clean RuAl(110), F atom (in C4F3; bonded to C; F-C 1.31 Å; one of 2 alike) of reacted hexafluorobutadiene (split into 3 × F (on Al and Ru) and C4F3 (on Al and Ru)), surface coverage 1.00 nm⁻² by r2SCAN ΔSCF on r2SCAN+rVV10 geometries (remark: not checked against measurements; other products may be lower) → ΔEB(F 1s) + Φ(adsorbate-free surface), relative to gaseous C4F6 F bonded to C at 1.31 Å -2.55 eV, initial-state part of the F 1s shift (relative to F bonded to C in gaseous C4F6, F-C 1.31 Å, after adding the adsorbate-free surface's work function) -0.24 eV, final-state (screening) part of the F 1s shift (relative to F bonded to C in gaseous C4F6, F-C 1.31 Å, after adding the adsorbate-free surface's work function) -2.31 eV